Computed values

Formula, Functional, Result
monolayer CF stacked on monolayer PtTe2, r2SCAN+rVV10, binding energy 13.3 meV/Å²; spacing 3.29 Å
monolayer BiOCl stacked on monolayer Bi2Te2S, r2SCAN+rVV10, binding energy 12.0 meV/Å²; spacing 3.48 Å; interface dipole -0.0520 eV
monolayer PtS2 stacked on monolayer MoTeSe, r2SCAN+rVV10, binding energy 16.1 meV/Å²; spacing 3.39 Å; interface dipole 0.0278 eV
monolayer Ca(OH)2 stacked on monolayer PtSe2, r2SCAN+rVV10, binding energy 12.6 meV/Å²; spacing 2.38 Å; interface dipole -0.245 eV
monolayer SrFI stacked on monolayer GaTe, r2SCAN+rVV10, binding energy 9.66 meV/Å²; spacing 3.87 Å; interface dipole -0.0531 eV
Cu2WS4 on HfS2, r2SCAN+rVV10, binding energy 12.4 meV/Å²; spacing 3.25 Å; interface dipole -0.0457 eV
monolayer MoTeSe stacked on monolayer MgAl2Se4, r2SCAN+rVV10, binding energy 14.3 meV/Å²; spacing 3.58 Å; interface dipole 0.122 eV
monolayer antimonene stacked on monolayer ZrNCl, r2SCAN+rVV10, binding energy 10.6 meV/Å²; spacing 3.63 Å; interface dipole 0.118 eV
monolayer MoSi2N4 stacked on monolayer Bi2Te3, r2SCAN+rVV10, binding energy 15.7 meV/Å²; spacing 3.53 Å; interface dipole -0.140 eV
InOCl on GeI2, r2SCAN+rVV10, binding energy 8.68 meV/Å²; spacing 3.54 Å; interface dipole 0.000885 eV